monoclinic Zn₂MgO₃ in Cm / LDA / minimum distance from Mg to its nearest neighbors: 1.940 Å / largest Mg–ligand distance in the first coordination shell: 1.955 Å
thortveitite-type Mg₂As₂O₇ / PBEsol / minimum distance from Mg to its nearest neighbors: 2.048 Å / largest Mg–ligand distance in the first coordination shell: 2.166 Å
monoclinic MgGeO₂ in C2/m / rev-vdW-DF2 / minimum distance from Mg to its nearest neighbors: 2.103 Å / largest Mg–ligand distance in the first coordination shell: 2.168 Å
monoclinic ZnCd₂MgO₄ in Pm / PBEsol / minimum distance from Mg to its nearest neighbors: 1.957 Å / largest Mg–ligand distance in the first coordination shell: 1.996 Å
monoclinic Zn₄CdMg₃O₈ in Pm / PBE / minimum distance from Mg to its nearest neighbors: 1.939 Å / largest Mg–ligand distance in the first coordination shell: 2.037 Å
monoclinic Mg₂GeSiN₄ in Pc / PBEsol / minimum distance from Mg to its nearest neighbors: 2.060 Å / largest Mg–ligand distance in the first coordination shell: 2.114 Å
monoclinic Zn₇MgO₈ in Pm / PBE / minimum distance from Mg to its nearest neighbors: 1.980 Å / largest Mg–ligand distance in the first coordination shell: 1.996 Å
monoclinic SnZrMg₄O₈ in P2/m / r²SCAN / minimum distance from Mg to its nearest neighbors: 1.996 Å / largest Mg–ligand distance in the first coordination shell: 2.272 Å
MgSiO3 in C2/m / PBEsol / minimum distance from Mg to its nearest neighbors: 1.980 Å / largest Mg–ligand distance in the first coordination shell: 2.221 Å
monoclinic ZnMg₇O₈ in P2/m / PBE / minimum distance from Mg to its nearest neighbors: 2.109 Å / largest Mg–ligand distance in the first coordination shell: 2.136 Å
monoclinic Zn₃MgO₄ in Cm / PBE / minimum distance from Mg to its nearest neighbors: 1.981 Å / largest Mg–ligand distance in the first coordination shell: 1.996 Å